low quartz (silicon(IV) oxide), substitutional P on the O site, net spin 0 μB at charge +3 and 1 μB at charge +2 by DD-r2SCAN (remark: it has rearranged away from the named sites; one charge is never the lowest (negative U); an unsure charge correction) -> charge-state transition level (3+/2+) referenced to the VBM 2.69 eV, charge-state transition level (3+/2+) under the CBM 7.89 eV
amorphous InGaZnO4 with a low mass density of 5.24 g cm⁻³, Zn atom (bonded to 3 O and 1 H; to 4 O without the defect; 1.98 Å from the defect) at an O vacancy holding one H (charge +1; as H on metal; the missing O was bonded to 2 Ga and 1 Zn; nearest metals Ga at 1.8 Å, Zn at 2.0 Å, Ga at 2.7 Å, Zn at 3.1 Å and Zn at 3.6 Å) by r2SCAN (remark: not checked against measurements; a learned potential made the glass; without the cell's charged background, about 0.2 eV higher per unit of positive charge; with the core hole its sign may differ) -> Zn 1s binding energy shift in the initial-state approximation, relative to the Zn mean in the pristine film 0.36 eV, Zn 1s binding energy shift without final-state effects, relative to the same atom in the absence of the defect 0.49 eV